Q: What does r²SCAN+rVV10 give for InSnTeI [Pm]?
A: The formation energy is -0.34 eV atom⁻¹.

Task: estimate the r²SCAN+rVV10 result for beta-lithium orthovanadate.
Answer: formation energy -2.58 eV atom⁻¹

Task: estimate the DFT-HSE06 result for BeGeN₂ [#65].
Answer: formation energy -0.64 eV atom⁻¹

Task: estimate the vdW-DF-cx result for SnS (tin(II) sulfide) [#62].
Answer: formation energy -0.52 eV atom⁻¹
As measured, it has a formation enthalpy of -100 kJ/mol (298 K).

Task: estimate the DFT-r2SCAN result for Rb₂Po₂O₅ [#32].
Answer: formation energy -1.35 eV atom⁻¹

Q: What does r²SCAN+rVV10 give for TcP₂ [#58]?
A: The formation energy is -0.46 eV atom⁻¹.

Q: What does r²SCAN+rVV10 give for HgBrCl [#36]?
A: The formation energy is -0.69 eV atom⁻¹.

Q: What does DFT-r2SCAN give for Pr₄Sc₅Rh₇O₂₄ [#1]?
A: The formation energy is -2.47 eV atom⁻¹.

Q: What does DFT-HSE06 give for Rb₂SnGeO₃ [#160]?
A: The formation energy is -1.42 eV atom⁻¹.

Q: What does DFT-r2SCAN give for NaIrS₂ [#194]?
A: The formation energy is -0.84 eV atom⁻¹.

Q: What does DFT-r2SCAN give for Nb3Co3Sb4 [I-43d]?
A: The formation energy is -0.11 eV atom⁻¹.

Task: estimate the DFT-r2SCAN result for GeF2 [P212121].
Answer: formation energy -2.18 eV atom⁻¹
Measurements on it find a formation enthalpy of -157.3 kcal/mol (single crystal, 298 K, fluorine bomb calorimetry).

Task: estimate the DFT-r2SCAN result for HgZn₂F₆ [#162].
Answer: formation energy -2.24 eV atom⁻¹

Task: estimate the DFT-r2SCAN result for NiSbAs [Pmn21].
Answer: formation energy -0.23 eV atom⁻¹

Q: What does DFT-r2SCAN give for SnF₃ [#225]?
A: The formation energy is -2.57 eV atom⁻¹.

Q: What does r²SCAN+D4 give for BC₂N [#25]?
A: The formation energy is -0.18 eV atom⁻¹.

Q: What does r²SCAN+rVV10 give for NaCa₂ScO₄ [#8]?
A: The formation energy is -3.19 eV atom⁻¹.

Q: What does r²SCAN+rVV10 give for BaAg₂Se₂ [#139]?
A: The formation energy is -1.04 eV atom⁻¹.

Q: What does r²SCAN+rVV10 give for Mo₃O₉·H₂O [#8]?
A: The formation energy is -1.88 eV atom⁻¹.

Task: estimate the r²SCAN+rVV10 result for VO(OH)₂ (vanadyl hydroxide) [#15].
Answer: formation energy -1.87 eV atom⁻¹

Q: What does DFT-HSE06 give for GaS (gallium(II) sulfide) [#58]?
A: The formation energy is -0.70 eV atom⁻¹.
In experiments on GaS (P63/mmc), the formation enthalpy is -46.4 kcal/mol (298 K, combustion calorimetry).

Q: What does DFT-r2SCAN give for CaMgAg₅ [#119]?
A: The formation energy is -0.20 eV atom⁻¹.

Q: What does DFT-PBEsol give for LaPt₂CdIn [#119]?
A: The formation energy is -0.72 eV atom⁻¹.

Q: What does r²SCAN+rVV10 give for WOSCl₆ [#1]?
A: The formation energy is -1.04 eV atom⁻¹.